Simulation summary

transition-state theory on rev-vdW-DF2//r²SCAN+rVV10 predicts that MoCl5 adsorbed on a full inhibitor layer of tris(dimethylamino)(methyl)silane (bound by SiMe(NMe2)3 → SiC5H15N2* + C2H6N*; 1.3 per nm²) on bare W(110) (1.48 nm² cell) (remark: not checked against measurements; the inhibitors move aside, over an unknown barrier; with estimated vibrations) has a Arrhenius activation energy of molecular desorption (400 °C) of 2.80 eV, a log10 of the rate constant of molecular desorption in s⁻¹ (250 °C) of -8.3, a log10 of the rate constant of molecular desorption in s⁻¹ (400 °C) of -2.3 and a log10 of the rate constant of molecular desorption in s⁻¹ (550 °C) of 1.5. transition-state theory on HSE06-D3(BJ)//r²SCAN+rVV10 predicts that bis(ethylcyclopentadienyl)ruthenium adsorbed on hydroxylated monoclinic ZrO2(-111), with 4.5 bridging OH per nm² (1.33 nm² cell) (remark: not checked against measurements) has a Arrhenius activation energy of molecular desorption (250 °C) of 1.20 eV, a log10 of the rate constant of molecular desorption in s⁻¹ (150 °C) of 3.5, a log10 of the rate constant of molecular desorption in s⁻¹ (250 °C) of 6.2, a log10 of the rate constant of molecular desorption in s⁻¹ (350 °C) of 8.1 and a log10 of the rate constant of molecular desorption in s⁻¹ (450 °C) of 9.4. transition-state theory on rev-vdW-DF2//r²SCAN+rVV10 gives HfCl4 adsorbed on amorphous WO3 with 4.1 OH per nm² (a model of tungsten's native oxide) (1.46 nm² cell) (remark: not checked against measurements; one patch of a glass that a learned potential made) a Arrhenius activation energy of molecular desorption (250 °C) of 0.94 eV, a log10 of the rate constant of molecular desorption in s⁻¹ (150 °C) of 6.1, a log10 of the rate constant of molecular desorption in s⁻¹ (250 °C) of 8.3, a log10 of the rate constant of molecular desorption in s⁻¹ (350 °C) of 9.7 and a log10 of the rate constant of molecular desorption in s⁻¹ (450 °C) of 10.7. transition-state theory on HSE06-D3(BJ)//r²SCAN+rVV10 predicts that tetrakis(dimethylamido)hafnium adsorbed on a full inhibitor layer of pyrrole (bound by pyrrole + OH* → C4H4N* + H2O; 3.3 per nm²), less one molecule per cell, on amorphous HfO2 film surface with an areal OH density of 6.7/nm² (lateral cell area: 1.19 nm²) (remark: not checked against measurements; one patch of a glass that a learned potential made; with estimated vibrations) has a Arrhenius activation energy of molecular desorption (250 °C) of 1.29 eV, a log10 of the rate constant of molecular desorption in s⁻¹ (150 °C) of 3.6, a log10 of the rate constant of molecular desorption in s⁻¹ (250 °C) of 6.6 and a log10 of the rate constant of molecular desorption in s⁻¹ (350 °C) of 8.6. transition-state theory on HSE06-D3(BJ)//r²SCAN+rVV10 predicts that RuO4 adsorbed on a full inhibitor layer of (dimethylamino)dimethyl(octyl)silane (bound by SiMe2(nOct)(NMe2) + H* → SiC10H23* + C2H7N; 0.7 per nm²) on methyl-terminated amorphous SiO2 with residual OH (2.8 Si-CH3 and 1.4 OH per nm²), a model of SiOCH (lateral cell area: 1.45 nm²) (remark: not checked against measurements; one patch of a glass that a learned potential made; the slab may have a lower form; with estimated vibrations) has a Arrhenius activation energy of molecular desorption (250 °C) of 0.35 eV, a log10 of the rate constant of molecular desorption in s⁻¹ (150 °C) of 11.2, a log10 of the rate constant of molecular desorption in s⁻¹ (250 °C) of 12.1 and a log10 of the rate constant of molecular desorption in s⁻¹ (350 °C) of 12.6. transition-state theory on optB88-vdW//r²SCAN+rVV10 gives Mo(CO)6 adsorbed on a-Si3N4 surface bearing 4.3 NH2 groups and 4.3 NH groups per nm² (lateral cell area: 1.16 nm²) (remark: not checked against measurements; one patch of a glass that a learned potential made; the slab has a lower form) a Arrhenius activation energy of molecular desorption (250 °C) of 0.51 eV, a log10 of the rate constant of molecular desorption in s⁻¹ (150 °C) of 10.7, a log10 of the rate constant of molecular desorption in s⁻¹ (250 °C) of 11.9 and a log10 of the rate constant of molecular desorption in s⁻¹ (350 °C) of 12.7. transition-state theory on optB88-vdW//r²SCAN+rVV10 predicts that tetrakis(dimethylamido)hafnium adsorbed on a full inhibitor layer of trimethoxy(propyl)silane (bound by Si(nPr)(OMe)3 + H* → SiC5H13O2* + CH4O; 1.6 per nm²) on amorphous Ta2O5 film surface with an areal OH density of 4.7/nm² (lateral cell area: 1.27 nm²) (remark: not checked against measurements; one patch of a glass that a learned potential made; the slab has a lower form; with estimated vibrations) has a Arrhenius activation energy of molecular desorption (250 °C) of 1.08 eV, a log10 of the rate constant of molecular desorption in s⁻¹ (150 °C) of 6.2, a log10 of the rate constant of molecular desorption in s⁻¹ (250 °C) of 8.7 and a log10 of the rate constant of molecular desorption in s⁻¹ (350 °C) of 10.4. transition-state theory on r²SCAN+rVV10 gives MoO2Cl2 adsorbed on a full inhibitor layer of butyl(dimethylamino)dimethylsilane (bound by SiMe2(nBu)(NMe2) → SiC8H20N* + ½ H2; 2.0 per nm²) on clean Mo(110) (lateral cell area: 1.54 nm²) (remark: not checked against measurements; the adsorbed precursor is ionized, so this holds only at about one per cell; with estimated vibrations) a Arrhenius activation energy of molecular desorption (400 °C) of 1.07 eV, a log10 of the prefactor of molecular desorption in s⁻¹ (400 °C) of 16.4, a log10 of the rate constant of molecular desorption in s⁻¹ (250 °C) of 6.1, a log10 of the rate constant of molecular desorption in s⁻¹ (400 °C) of 8.4 and a log10 of the rate constant of molecular desorption in s⁻¹ (550 °C) of 9.9. transition-state theory on rev-vdW-DF2//r²SCAN+rVV10 predicts that bis(ethylcyclopentadienyl)ruthenium adsorbed on a full inhibitor layer of aniline (bound by aniline + OH* → C6H6N* + H2O; 4.2 per nm²), less one molecule per cell, on model native oxide of Cu: Cu2O(100), bridging OH coverage 5.6 per nm² (lateral cell area: 1.43 nm²) (remark: not checked against measurements; with estimated vibrations) has a Arrhenius activation energy of molecular desorption (250 °C) of 0.58 eV, a log10 of the rate constant of molecular desorption in s⁻¹ (150 °C) of 11.4 and a log10 of the rate constant of molecular desorption in s⁻¹ (250 °C) of 12.7. transition-state theory on r²SCAN+rVV10 gives H2O adsorbed on a full inhibitor layer of (dimethylamino)trimethylsilane (bound by SiMe3(NMe2) + H* → SiC3H9* + C2H7N; 2.7 per nm²) on amorphous MoO3 with 4.1 × 10¹⁴ OH/cm² (model of Mo native oxide) (lateral cell area: 1.46 nm²) (remark: this method missed its lab check on layers' densities and losses; one patch of a glass that a learned potential made) a Arrhenius activation energy of molecular desorption (250 °C) of 0.33 eV, a log10 of the prefactor of molecular desorption in s⁻¹ (250 °C) of 15.7, a log10 of the rate constant of molecular desorption in s⁻¹ (150 °C) of 11.8, a log10 of the rate constant of molecular desorption in s⁻¹ (250 °C) of 12.5 and a log10 of the rate constant of molecular desorption in s⁻¹ (350 °C) of 13.0. transition-state theory on r²SCAN+rVV10 predicts that 1,3-diisopropylimidazol-2-ylidene adsorbed on amorphous Al2O3 with 7.2 OH per nm² (2.22 nm² cell) (remark: not checked against measurements; one patch of a glass that a learned potential made; the slab has a lower form) has a Arrhenius activation energy of molecular desorption (250 °C) of 1.94 eV, a log10 of the prefactor of molecular desorption in s⁻¹ (250 °C) of 19.0, a log10 of the rate constant of molecular desorption in s⁻¹ (150 °C) of -4.1, a log10 of the rate constant of molecular desorption in s⁻¹ (250 °C) of 0.3, a log10 of the rate constant of molecular desorption in s⁻¹ (350 °C) of 3.3 and a log10 of the rate constant of molecular desorption in s⁻¹ (450 °C) of 5.4. transition-state theory on rev-vdW-DF2//r²SCAN+rVV10 gives dicarbonyl(cyclopentadienyl)(ethyl)ruthenium adsorbed on a full inhibitor layer of acetylacetone (enol) (bound by Hacac → C5H7O2* + ½ H2; 2.5 per nm²) on clean Ru(0001) (lateral cell area: 1.57 nm²) (remark: not checked against measurements; with estimated vibrations) a Arrhenius activation energy of molecular desorption (250 °C) of 0.58 eV, a log10 of the rate constant of molecular desorption in s⁻¹ (150 °C) of 11.0 and a log10 of the rate constant of molecular desorption in s⁻¹ (250 °C) of 12.4. transition-state theory on optB88-vdW//r²SCAN+rVV10 predicts that SiHCl3 adsorbed on pristine Si(100) with tilted dimers in a p(2×2) arrangement (lateral cell area: 1.18 nm²) (remark: not checked against measurements) has a Arrhenius activation energy of molecular desorption (250 °C) of 0.43 eV, a log10 of the rate constant of molecular desorption in s⁻¹ (150 °C) of 10.7, a log10 of the rate constant of molecular desorption in s⁻¹ (250 °C) of 11.7, a log10 of the rate constant of molecular desorption in s⁻¹ (350 °C) of 12.3 and a log10 of the rate constant of molecular desorption in s⁻¹ (450 °C) of 12.8. transition-state theory on r²SCAN+rVV10 gives (tert-butyl)phosphine adsorbed on amorphous Si2N2O with surface coverages of 1.7 nm⁻² for NH2, 3.4 nm⁻² for OH and 3.4 nm⁻² for NH (lateral cell area: 1.18 nm²) (remark: not checked against measurements; one patch of a glass that a learned potential made; the slab has a lower form) a Arrhenius activation energy of molecular desorption (250 °C) of 0.42 eV, a log10 of the prefactor of molecular desorption in s⁻¹ (250 °C) of 16.1, a log10 of the rate constant of molecular desorption in s⁻¹ (150 °C) of 11.0, a log10 of the rate constant of molecular desorption in s⁻¹ (250 °C) of 12.0, a log10 of the rate constant of molecular desorption in s⁻¹ (350 °C) of 12.7 and a log10 of the rate constant of molecular desorption in s⁻¹ (450 °C) of 13.1. transition-state theory on HSE06-D3(BJ)//r²SCAN+rVV10 predicts that tricarbonyl(trimethylenemethane)ruthenium adsorbed on a full inhibitor layer of trimethoxy(propyl)silane (bound by Si(nPr)(OMe)3 + H* → SiC5H13O2* + CH4O; 2.0 per nm²), less one molecule per cell, on amorphous TiO2 film surface with an areal OH density of 4.1/nm² (lateral cell area: 1.46 nm²) (remark: not checked against measurements; one patch of a glass that a learned potential made; with estimated vibrations) has a Arrhenius activation energy of molecular desorption (250 °C) of 0.81 eV, a log10 of the rate constant of molecular desorption in s⁻¹ (150 °C) of 7.9, a log10 of the rate constant of molecular desorption in s⁻¹ (250 °C) of 9.8 and a log10 of the rate constant of molecular desorption in s⁻¹ (350 °C) of 11.0. transition-state theory on r²SCAN+rVV10 predicts that Mo(C6H6)2 adsorbed on TiN(100) (clean surface) (lateral cell area: 1.16 nm²) (remark: not checked against measurements; a structure isn't fully relaxed) has a Arrhenius activation energy of molecular desorption (250 °C) of 0.81 eV, a log10 of the prefactor of molecular desorption in s⁻¹ (250 °C) of 16.1, a log10 of the rate constant of molecular desorption in s⁻¹ (150 °C) of 6.4, a log10 of the rate constant of molecular desorption in s⁻¹ (250 °C) of 8.3, a log10 of the rate constant of molecular desorption in s⁻¹ (350 °C) of 9.5 and a log10 of the rate constant of molecular desorption in s⁻¹ (450 °C) of 10.4. transition-state theory on r²SCAN+rVV10 predicts that (cyclopentadienyl)tris(dimethylamido)hafnium adsorbed on AlN(0001) with three NH2 and one NH3 per four surface Al atoms (lateral cell area: 1.00 nm²) (remark: not checked against measurements; the polar slab has an unscreened field) has a Arrhenius activation energy of molecular desorption (250 °C) of 0.68 eV, a log10 of the prefactor of molecular desorption in s⁻¹ (250 °C) of 19.1, a log10 of the rate constant of molecular desorption in s⁻¹ (150 °C) of 11.0 and a log10 of the rate constant of molecular desorption in s⁻¹ (250 °C) of 12.6. transition-state theory on r²SCAN+rVV10 gives Hf(NO3)4 adsorbed on clean Cu(111) (lateral cell area: 0.88 nm²) (remark: the adsorbed molecule has a nearly broken bond) a Arrhenius activation energy of molecular desorption (250 °C) of 1.45 eV, a log10 of the prefactor of molecular desorption in s⁻¹ (250 °C) of 18.3, a log10 of the rate constant of molecular desorption in s⁻¹ (150 °C) of 1.0, a log10 of the rate constant of molecular desorption in s⁻¹ (250 °C) of 4.4, a log10 of the rate constant of molecular desorption in s⁻¹ (350 °C) of 6.6 and a log10 of the rate constant of molecular desorption in s⁻¹ (450 °C) of 8.2.